First-principles data

1. amorphous In-Ga-Zn oxide (In:Ga:Zn = 2:1:2), Ga atom (bonded to 5 O; 2.33 Å from the defect) at interstitial H (charge -1; as a hydroxyl; nearest metals Ga at 2.3 Å, In at 2.4 Å, In at 2.6 Å, Zn at 2.7 Å and In at 2.9 Å): DFT-r2SCAN (remark: such values missed their lab check; a learned potential made the glass; metals trap two of the electrons, and in HSE06 such forms are almost never as stable as charge +1) quadrupole interaction constant C_Q of the ⁷¹Ga nucleus -38.5 MHz, asymmetry ηQ of the quadrupole coupling tensor 0.26
2. In-Ga-Zn oxide (amorphous, 1:3:2 metal atomic ratio), Ga atom (bonded to 4 O; 2.49 Å from the defect) at interstitial H (charge +1; as a hydroxyl; nearest metals Ga at 2.4 Å, Ga at 2.5 Å, Ga at 2.5 Å, Ga at 2.7 Å and In at 3.2 Å): DFT-r2SCAN (remark: such values missed their lab check; a learned potential made the glass) quadrupole interaction constant C_Q of the ⁷¹Ga nucleus -17.4 MHz, asymmetry ηQ of the quadrupole coupling tensor 0.72
3. low-density amorphous InGaZnO4 (4.75 g/cm³), Ga atom (bonded to 4 O; 2.85 Å from the defect) at interstitial H (charge -1; as a hydroxyl; nearest metals In at 2.7 Å, In at 2.8 Å, In at 2.8 Å, Ga at 2.8 Å and Ga at 2.9 Å): HSE06 on r2SCAN geometries (remark: such values missed their lab check; a learned potential made the glass; it may ionize in a larger cell; metals trap two of the electrons, and in HSE06 such forms are almost never as stable as charge +1; includes a lasting rearrangement of the glass) quadrupole interaction constant C_Q of the ⁷¹Ga nucleus -10.9 MHz
4. In-Ga-Zn oxide (amorphous, 4:2:3 metal atomic ratio), Ga atom (bonded to 5 O; 3.50 Å from the defect) at an O vacancy holding one H (charge +1; as H on metal; the missing O was bonded to 3 In; nearest metals In at 2.0 Å, In at 2.2 Å, In at 2.2 Å, Ga at 3.0 Å and Zn at 3.1 Å): LAK on r2SCAN geometries (remark: such values missed their lab check; a learned potential made the glass) quadrupole interaction constant C_Q of the ⁷¹Ga nucleus 13.1 MHz
5. In-Ga-Zn oxide (amorphous, 3:1:2 metal atomic ratio), Ga atom (bonded to 4 O at 1.82 to 1.90 Å), no defects, quench #3: r2SCAN with semicore states (remark: such values missed their lab check; a learned potential made the glass) quadrupole interaction constant C_Q of the ⁷¹Ga nucleus -10.4 MHz
6. Ga2O3 in the amorphous phase, Ga atom (bonded to 4 O at 1.80 to 1.85 Å) (the higher in coupling of 2 such), no defects, quench #4: DFT-r2SCAN (remark: such values missed their lab check; a learned potential made the glass) quadrupole interaction constant C_Q of the ⁷¹Ga nucleus 9.8 MHz, asymmetry ηQ of the quadrupole coupling tensor 0.57
7. amorphous In-Ga-Zn oxide (In:Ga:Zn = 3:1:1), Ga atom (bonded to 5 O; to 4 O without the defect; 3.27 Å from the defect) at an O vacancy holding one H (charge -1; as H on metal; the missing O was bonded to 2 In and 1 Zn; nearest metals Ga at 1.1 Å, Zn at 1.8 Å, Zn at 2.0 Å, In at 3.3 Å and Zn at 3.4 Å): HSE06 on r2SCAN geometries (remark: such values missed their lab check; a learned potential made the glass; it may ionize in a larger cell; metals trap two of the electrons, and in HSE06 such forms are almost never as stable as charge +1) quadrupole interaction constant C_Q of the ⁷¹Ga nucleus 25.5 MHz
8. In-Ga-Zn oxide (amorphous, 2:1:1 metal atomic ratio), Ga atom (with a share of the trapped electrons; neighbours O at 1.82, 1.94 and 2.02 Å; nearest metal Zn at 2.34 Å; 2.41 Å from the defect) at interstitial H (charge -1; as a hydroxyl; nearest metals Ga at 2.4 Å, In at 2.7 Å, In at 2.7 Å, In at 2.8 Å and In at 2.8 Å): HSE06 on r2SCAN geometries (remark: such values missed their lab check; a learned potential made the glass; metals trap two of the electrons, and in HSE06 such forms are almost never as stable as charge +1) quadrupole interaction constant C_Q of the ⁷¹Ga nucleus -36.4 MHz, asymmetry ηQ of the quadrupole coupling tensor 0.45